Computed values

We ran LDA on CoFePt2Ni4 (No. 47) ((001)-plane biaxial strain: -0.8%) and found that its magnetic moment is 0.93 μB per atom. We ran PBEsol on ordered Ga0.5Al0.5Sb (No. 156) (+0.75% [11-20] uniaxial strain) (remark: doubtful: the gap is so narrow that the bands may be inverted) and found that its electron effective mass is 0.04 electron masses. We ran LDA on CuPt-ordered Ga0.5Al0.5As and found that its lowest optical phonon at the zone centre (negative if imaginary) is 63.92 cm⁻¹. We ran LDA on LuBiTi2O6 (No. 123) and found that its density is 8.387 g/cm³, its mean distance to the nearest neighbour is 2.057 Å, its lattice constant a is 3.818 Å, its lattice constant c is 7.819 Å and its mean distance from the Ti site to its 6 nearest neighbours is 1.937 Å. We ran HSE06 on Hg2MgSeTe2 (No. 119) and found that its calculated band gap is 0.74 eV. When Ga2NAs (No. 156) is calculated with SCAN, the density of states within about 0.2 eV of the Fermi level is 0.132 states/eV per atom. We ran PBE+U on Na3Gd3GaAs4 (No. 186) and found that its calculated gap between filled and empty bands at the mesh's k-points, which can be wider than the band gap (0 if under 0.1 eV) is 0.00 eV. When ordered W0.75Mo0.25 (No. 166) is calculated with LDA (VWN), the density of states within about 0.2 eV of the Fermi level is 0.503 states/eV per atom and the mean Fermi velocity is 7.873 10⁵ m/s. We ran PET-OMat-S (machine-learned potential) on MgIn3 (No. 221) (remark: without LO-TO splitting) and found that its highest zone-center phonon is 151 cm⁻¹. When CrFePt2Cd2 (No. 160) is calculated with PET-OMat-S (machine-learned potential) (remark: not the ground state), the elastic constant C44 is 10.18 GPa. When TiO2 (titanium dioxide) (No. 137) (external pressure of 8 GPa) is calculated with PBEsol+U, the electron effective mass is 0.82 electron masses. In experiments on TiO2 (anatase, I41/amd) at ambient pressure, the electron mass is 1 m_e (approximate). We ran r2SCAN on EuCd2Sb2 (No. 164) (external pressure of 6 GPa) (remark: doubtful) and found that its density of states within about 0.2 eV of the Fermi level is 0.120 states/eV per atom and its spin polarisation near the Fermi level is 81.32 %. We ran PBEsol on ordered Ga0.25Al0.75N (No. 12) ((001)-plane biaxial strain: +1%) and found that its volume is 10.3 Å³ per atom. When Hg4BeSeTe4 (R3m) is calculated with PET-OMAD-S (machine-learned potential), the formation energy is -0.14 eV per atom. When CaPb2TeO6 (No. 225) is calculated with PBE, the formation energy is -1.51 eV per atom. We ran PBEsol on Nb4MnC2S4 (No. 10) (+3% [100] uniaxial strain) and found that its volume is 14.1 Å³ per atom.